Computed values

At the EAM (force field) level, TaNi₅PdAl (P4/mmm) shows an E_mix (ref. TaPd₆Al and TaNi₆Al, both P4/mmm) of 77.27 meV atom⁻¹.